Calculated properties

Crystal & Space group & Theory & Lattice constant a [Å] & Lattice constant b [Å] & Lattice constant c [Å] \\
\hline
CGeSi$_2$ & Pmm2 & r²SCAN & 3.460 & 3.543 & 5.065 \\